DFT results

At the HSE06 + transition-state theory with a kT/h prefactor level, a Ge dangling bond (backed by three O) near the interface of GeO2 on Ge(001) (3.7 Å into the amorphous GeO2 from interface 2, total charge 0, reaction: Ge-H + HF → Ge-F + H2) (remark: one path at one site in one model; not checked against measurements) shows a base-10 logarithm of the zero-point-corrected forward rate in s⁻¹ at 125 °C of -9.5, a base-10 logarithm of the zero-point-corrected forward rate in s⁻¹ at 400 °C of -0.1, a log10 k_r (s⁻¹, ZPE-corrected, T = 125 °C) of -11.0 and a log10 k_r (s⁻¹, ZPE-corrected, T = 400 °C) of -1.0.

At the HISS + transition-state theory with a kT/h prefactor level, O-vacancy defect near the interface of an amorphous SiO2 film on amorphous InGaZnO4 (model #2) (1.2 Å into the amorphous InGaZnO4 from interface 1, total charge +1, reaction: H in the O vacancy → the vacancy + H on a nearby anion) (remark: one path at one site in one model; not checked against measurements) shows a base-10 logarithm of the zero-point-corrected forward rate in s⁻¹ at 125 °C of -5.3 and a base-10 logarithm of the zero-point-corrected forward rate in s⁻¹ at 400 °C of 2.4.

According to HISS + transition-state theory with a kT/h prefactor, a C dangling bond (backed by three Si, a C adatom over a second-layer C) near the interface of SiO2 on the polar faces of 4H-SiC (0.5 Å into the amorphous SiO2 from interface 1, the Si face, (0001), of 4H-SiC against SiO2, total charge 0, reaction: C• + H2 → C-H + H) (remark: one path at one site in one model; the released atom ends up bonded, not free; the same calculation in HSE06 missed its lab check) has a base-10 logarithm of the zero-point-corrected forward rate in s⁻¹ at 125 °C of 5.9, a base-10 logarithm of the zero-point-corrected forward rate in s⁻¹ at 400 °C of 9.0, a log10 k_r (s⁻¹, ZPE-corrected, T = 125 °C) of -22.5 and a log10 k_r (s⁻¹, ZPE-corrected, T = 400 °C) of -7.8.

At the HISS + transition-state theory with a kT/h prefactor level, an O vacancy near the interface of SiO2 on Si0.75Ge0.25(001) strained to Si (0.9 Å into the Si0.75Ge0.25 from interface 1, total charge 0, reaction: Si-Si + H2O → Si-OH + H-Si) (remark: one path at one site in one model; not checked against measurements) shows a base-10 logarithm of the zero-point-corrected forward rate in s⁻¹ at 125 °C of 1.6, a base-10 logarithm of the zero-point-corrected forward rate in s⁻¹ at 400 °C of 6.4, a log10 k_r (s⁻¹, ZPE-corrected, T = 125 °C) of -9.5 and a log10 k_r (s⁻¹, ZPE-corrected, T = 400 °C) of -0.1.

At the HSE06 + transition-state theory with a kT/h prefactor level, a threefold-coordinated Si atom with one dangling bond and three Si neighbours, near the interface between HfSiO4 and Si(001) (0.6 Å into the Si from interface 1, the upper (001) face of Si against HfSiO4, total charge 0, reaction: Si-H → bare Si + H in a nearby bond) (remark: one path at one site in one model; this method missed its lab check) shows a base-10 logarithm of the zero-point-corrected forward rate in s⁻¹ at 125 °C of -18.3, a base-10 logarithm of the zero-point-corrected forward rate in s⁻¹ at 400 °C of -5.3, a log10 k_r (s⁻¹, ZPE-corrected, T = 125 °C) of 1.2 and a log10 k_r (s⁻¹, ZPE-corrected, T = 400 °C) of 6.2.

At the r2SCAN + transition-state theory with a kT/h prefactor level, regular In-O bond near the a-Al2O3/a-InGaZnO4 interface (3.3 Å into the amorphous InGaZnO4 from interface 2, total charge 0, reaction: In-O + H2 → In-H + H-O) (remark: one path at one site in one model; may include a change elsewhere in the stack; not checked against measurements) shows a base-10 logarithm of the zero-point-corrected forward rate in s⁻¹ at 125 °C of -0.3 and a base-10 logarithm of the zero-point-corrected forward rate in s⁻¹ at 400 °C of 5.3.

At the HISS + transition-state theory with a kT/h prefactor level, regular Si-Si bond near the Si4O5N2/Si(001) interface (0.1 Å into the amorphous Si4O5N2 from interface 2, total charge 0, reaction: Si-Si + H2 → Si-H + H-Si) (remark: one path at one site in one model; more than one step, with one saddle converged; not checked against measurements) shows a base-10 logarithm of the zero-point-corrected forward rate in s⁻¹ at 125 °C of -15.9, a base-10 logarithm of the zero-point-corrected forward rate in s⁻¹ at 400 °C of -3.9, a log10 k_r (s⁻¹, ZPE-corrected, T = 125 °C) of -0.7 and a log10 k_r (s⁻¹, ZPE-corrected, T = 400 °C) of 5.1.

According to HISS + transition-state theory with a kT/h prefactor, a Si dangling bond (backed by three Si, a centre of the Pb family) near the interface of nitrided SiO2/Si(001) (1.0 Å into the Si from interface 1, total charge 0, reaction: Si• + H2 → Si-H + H) (remark: one path at one site in one model; the released atom ends up bonded, not free; the same calculation in HSE06 missed its lab check) has a base-10 logarithm of the zero-point-corrected forward rate in s⁻¹ at 125 °C of 9.4, a base-10 logarithm of the zero-point-corrected forward rate in s⁻¹ at 400 °C of 11.1, a log10 k_r (s⁻¹, ZPE-corrected, T = 125 °C) of 10.2 and a log10 k_r (s⁻¹, ZPE-corrected, T = 400 °C) of 11.5.

At the HSE06 + transition-state theory with a kT/h prefactor level, the oxygen vacancy (V_O) close to the interface of ZnO(11-20) with amorphous Al2O3 (0.5 Å into the ZnO from interface 1, total charge +1, reaction: H in the O vacancy → the vacancy + H on a nearby anion) (remark: one path at one site in one model; not checked against measurements) shows a base-10 logarithm of the zero-point-corrected forward rate in s⁻¹ at 125 °C of -9.2, a base-10 logarithm of the zero-point-corrected forward rate in s⁻¹ at 400 °C of 0.1, a log10 k_r (s⁻¹, ZPE-corrected, T = 125 °C) of 5.6 and a log10 k_r (s⁻¹, ZPE-corrected, T = 400 °C) of 8.8.

According to r2SCAN+rVV10 + transition-state theory with a kT/h prefactor, a Si dangling bond (back-bonded to two Ge and one Si) near the HfO2/SiO2/Si0.75Ge0.25(001) interface with Si0.75Ge0.25 strained to Si (0.6 Å into the Si0.75Ge0.25 from interface 4, the lower (001) face of Si0.75Ge0.25 against SiO2, total charge 0, reaction: Si-H + NH3 → Si-NH2 + H2) (remark: one path at one site in one model; the bonds that change differ from those named; an end point may not be fully relaxed; more than one step, with one saddle converged; not checked against measurements) has a base-10 logarithm of the zero-point-corrected forward rate in s⁻¹ at 125 °C of 0.1 and a base-10 logarithm of the zero-point-corrected forward rate in s⁻¹ at 400 °C of 5.6.

At the r2SCAN + transition-state theory with a kT/h prefactor level, an O vacancy near the interface of amorphous Al2O3 on bixbyite In2O3(001) (4.8 Å into the bixbyite In2O3 from interface 2, total charge 0, reaction: the O vacancy + H2 → 2 H on its cations) (remark: one path at one site in one model; not checked against measurements) shows a base-10 logarithm of the zero-point-corrected forward rate in s⁻¹ at 125 °C of 6.8, a base-10 logarithm of the zero-point-corrected forward rate in s⁻¹ at 400 °C of 9.5, a log10 k_r (s⁻¹, ZPE-corrected, T = 125 °C) of -4.1 and a log10 k_r (s⁻¹, ZPE-corrected, T = 400 °C) of 3.1.

According to r2SCAN + transition-state theory with a kT/h prefactor, a-Al2O3/a-InGa3Zn2O8 interface with a nearby oxygen vacancy (1.2 Å into the amorphous Al2O3 from interface 1, total charge 0, reaction: the O vacancy + H2 → 2 H on its cations) (remark: one path at one site in one model; not checked against measurements) has a base-10 logarithm of the zero-point-corrected forward rate in s⁻¹ at 125 °C of 6.3 and a base-10 logarithm of the zero-point-corrected forward rate in s⁻¹ at 400 °C of 9.3.

At the HISS + transition-state theory with a kT/h prefactor level, an O vacancy near the interface of Al2O3 on cation-terminated In0.5Ga0.5As(001) (0.1 Å into the In0.5Ga0.5As from interface 1, the upper cation-terminated (001) face of In0.5Ga0.5As against Al2O3, total charge 0, reaction: the O vacancy + H2 → 2 H on its cations) (remark: one path at one site in one model; an end point may not be fully relaxed; not checked against measurements) shows a base-10 logarithm of the zero-point-corrected forward rate in s⁻¹ at 125 °C of -14.1, a base-10 logarithm of the zero-point-corrected forward rate in s⁻¹ at 400 °C of -2.8, a log10 k_r (s⁻¹, ZPE-corrected, T = 125 °C) of 1.2 and a log10 k_r (s⁻¹, ZPE-corrected, T = 400 °C) of 6.2.

According to RPBE + transition-state theory with a kT/h prefactor, a regular Hf-O bond near the interface of monoclinic HfO2(001) on amorphous SiO2 (0.3 Å into the monoclinic HfO2 from interface 1, total charge 0, reaction: Hf-O + H2O → Hf-OH + H-O) (remark: one path at one site in one model; not checked against measurements) has a base-10 logarithm of the zero-point-corrected forward rate in s⁻¹ at 125 °C of -1.8, a base-10 logarithm of the zero-point-corrected forward rate in s⁻¹ at 400 °C of 4.4, a log10 k_r (s⁻¹, ZPE-corrected, T = 125 °C) of 5.1 and a log10 k_r (s⁻¹, ZPE-corrected, T = 400 °C) of 8.6.

At the RPBE + transition-state theory with a kT/h prefactor level, oxygen vacancy near the interface of (0001)-oriented GaN with Al2O3 (0.8 Å into the amorphous Al2O3 from interface 1, the Ga face, (0001), of GaN against Al2O3, total charge 0, reaction: the O vacancy + H2 → 2 H on its cations) (remark: one path at one site in one model; not checked against measurements) shows a base-10 logarithm of the zero-point-corrected forward rate in s⁻¹ at 125 °C of -2.3, a base-10 logarithm of the zero-point-corrected forward rate in s⁻¹ at 400 °C of 4.2, a log10 k_r (s⁻¹, ZPE-corrected, T = 125 °C) of -10.9 and a log10 k_r (s⁻¹, ZPE-corrected, T = 400 °C) of -0.9.

According to r2SCAN+rVV10 + transition-state theory with a kT/h prefactor, regular In-O bond near the a-Al2O3/a-InGaZn4O7 interface (2.0 Å into the amorphous InGaZn4O7 from interface 2, total charge 0, reaction: among the atoms of In-O + HF, a step that breaks In-O, Zn-F, Zn-O, Zn-O, O-H and Al-O and forms In-F, Zn-O, Zn-O, Zn-F, O-Al, Al-O and O-H) (remark: one path at one site in one model; a more direct path may be much lower; not checked against measurements) has a base-10 logarithm of the zero-point-corrected forward rate in s⁻¹ at 125 °C of 8.3, a base-10 logarithm of the zero-point-corrected forward rate in s⁻¹ at 400 °C of 10.4, a log10 k_r (s⁻¹, ZPE-corrected, T = 125 °C) of 2.0 and a log10 k_r (s⁻¹, ZPE-corrected, T = 400 °C) of 6.7.

At the HSE06 + transition-state theory with a kT/h prefactor level, a-HfO2/a-InGaZn4O7 interface with a nearby oxygen vacancy (1.8 Å into the amorphous InGaZn4O7 from interface 1, total charge +2, reaction: H in the O vacancy + H on a nearby anion → the vacancy + H2) (remark: one path at one site in one model; the reactants have a lower arrangement; not checked against measurements) shows a base-10 logarithm of the zero-point-corrected forward rate in s⁻¹ at 125 °C of 0.6 and a base-10 logarithm of the zero-point-corrected forward rate in s⁻¹ at 400 °C of 5.8.

At the HISS + transition-state theory with a kT/h prefactor level, host-network oxygen near the interface of a-In3GaZn2O8 covered by a-Al2O3 (3.2 Å into the amorphous Al2O3 from interface 2, total charge +1, reaction: O-H → H on another O, sought towards the channel's middle) (remark: one path at one site in one model; the bonds that change differ from those named; not checked against measurements) shows a base-10 logarithm of the zero-point-corrected forward rate in s⁻¹ at 125 °C of -1.8 and a base-10 logarithm of the zero-point-corrected forward rate in s⁻¹ at 400 °C of 4.4.